[rev-vdW-DF2] orthorhombic CrOCl (Pmmn), sheet, 1-layer: calculated bandgap = 0.67 eV [measured: bulk CrOCl (Pmmn): band gap = 2.8 eV]
[LDA] vacancy-ordered double perovskite Rb₂SnBr₆: calculated bandgap = 0.98 eV